DFT results

Within hybrid DFT (HSE06), NaReO$_4$ (#88) is found to have a theoretical band gap of 5.13 eV.